Simulation summary

According to SCAN, CoRh2Pt in I-4m2 has a total magnetic moment per atom of 0.7 Bohr magnetons per atom. At the rVV10 level, Hf2VS3Se3 in P3m1, trigonal (on the lattice of Hf2SnS3Se3) shows a total magnetic moment per atom of 0.1 Bohr magnetons per atom.